Simulation summary

Calculations on ordered ZnGe0.5Si0.5P2 (I-4, #82) with DFT (r2SCAN) yield a κ_lat along the a axis at 300 K from the phonon Boltzmann equation in r2SCAN of 31.05 W m-1 K-1, a phonon thermal conductivity along b at 300 K from r²SCAN Boltzmann transport calculations of 31.05 W m-1 K-1, a lattice thermal conductivity along the c axis at 300 K (BTE, r2SCAN) of 30.01 W m-1 K-1, a κ-weighted median phonon MFP (r2SCAN, BTE, 300 K) of 621.9 nm, a Tr(κ_L)/3 of the isotopically pure material at 300 K (BTE, r2SCAN functional) of 31.92 W m-1 K-1 and a relative weight of four-phonon processes in the scattering of heat-conducting phonons at 300 K (r2SCAN Boltzmann transport) of 6.0 %.

With DFT (r2SCAN), we obtain for BeAl2S4 (I-42m) a κ_lat along the a axis at 300 K from the phonon Boltzmann equation in r2SCAN of 26.91 W m-1 K-1, a phonon thermal conductivity along b at 300 K from r²SCAN Boltzmann transport calculations of 26.91 W m-1 K-1, a lattice thermal conductivity along the c axis at 300 K (BTE, r2SCAN) of 28.38 W m-1 K-1, a κ-weighted median phonon MFP (r2SCAN, BTE, 300 K) of 129.9 nm, a Tr(κ_L)/3 of the isotopically pure material at 300 K (BTE, r2SCAN functional) of 27.76 W m-1 K-1 and a relative weight of four-phonon processes in the scattering of heat-conducting phonons at 300 K (r2SCAN Boltzmann transport) of 4.8 %.